Compound & Case & Method & Remark & Result \\
\hline
an O vacancy near the interface of amorphous La2O3 on amorphous HfO2 & 5.4 Å into the amorphous HfO2 from interface 1, at a site bonded to 3 Hf & DFT-HSE06 & one site in one model; a metastable level; the glass itself may hold the carrier; not converged with the cell's size; a lower structure may be missing; this method missed its lab check & (+2/+1) charge transition level above the a-La$_{2}$O$_{3}$ VBM 4.15 eV; conduction band minimum of amorphous La$_{2}$O$_{3}$ minus the (+2/+1) charge transition level 0.57 eV; (+2/+1) charge transition level above the a-HfO$_{2}$ VBM 4.83 eV; conduction band minimum of amorphous HfO$_{2}$ minus the (+2/+1) charge transition level 0.73 eV \\
O vacancy with added NH near the interface of amorphous La$_{2}$O$_{3}$ on amorphous SiO$_{2}$ & a-La$_{2}$O$_{3}$ side of interface 1, d = 0.5 Å & DFT-r2SCAN & one site in one model; the glass itself may hold the carrier; the passivant doesn't stay bonded at the defect; includes a wider rearrangement of the stack; its depth differs with its charge; the same calculation in HSE06 missed its lab check & (0/-2) charge transition level above the a-La$_{2}$O$_{3}$ VBM 3.40 eV \\